compound & symmetry & theory & energy relative to the I-4 order [meV/atom] \\
\hline
MgY2Se4 & Ama2 & GGA-PBEsol & 12.55 \\